{"formula": "monoclinic InRhLa", "sg": "C2/m, no. 12", "xc": "r2SCAN meta-GGA", "avg. Im ε_inter for λ from 800 to 2500 nm": 30}
{"formula": "tetragonal AuCu₃Sc₂", "sg": "P4mm, no. 99", "xc": "r2SCAN meta-GGA", "avg. Im ε_inter for λ from 800 to 2500 nm": 14}
{"formula": "orthorhombic AlRuTh", "sg": "Pnma, no. 62", "xc": "r2SCAN meta-GGA", "avg. Im ε_inter for λ from 800 to 2500 nm": 39}
{"formula": "Zr11Sb18", "sg": "I-42d", "xc": "r2SCAN meta-GGA", "avg. Im ε_inter for λ from 800 to 2500 nm": 32}
{"formula": "hexagonal RhZr₆Te₂", "sg": "P6̄2m, no. 189", "xc": "r2SCAN meta-GGA", "avg. Im ε_inter for λ from 800 to 2500 nm": 40}
{"formula": "monoclinic Tc₂Sr₂Si₂C", "sg": "C2/m, no. 12", "xc": "r2SCAN meta-GGA", "avg. Im ε_inter for λ from 800 to 2500 nm": 15}
{"formula": "orthorhombic Ga₈Ir₃La₃", "sg": "Immm, no. 71", "xc": "r2SCAN meta-GGA", "avg. Im ε_inter for λ from 800 to 2500 nm": 29}
{"formula": "tetragonal Au₄MnHf", "sg": "P4/mmm, no. 123", "xc": "r2SCAN meta-GGA", "avg. Im ε_inter for λ from 800 to 2500 nm": 24}
{"formula": "Cu3Ag", "sg": "P21/m", "xc": "r2SCAN meta-GGA", "avg. Im ε_inter for λ from 800 to 2500 nm": 13}
{"formula": "hexagonal IrMg₃Ca₂", "sg": "P6₃/mmc, no. 194", "xc": "r2SCAN meta-GGA", "avg. Im ε_inter for λ from 800 to 2500 nm": 46}
{"formula": "cubic Zn₆Sr₄F₁₉", "sg": "I23, no. 197", "xc": "r2SCAN meta-GGA", "avg. Im ε_inter for λ from 800 to 2500 nm": 0.43}
{"formula": "CuNb3Se6", "sg": "P63/mcm", "xc": "r2SCAN meta-GGA", "avg. Im ε_inter for λ from 800 to 2500 nm": 3.4}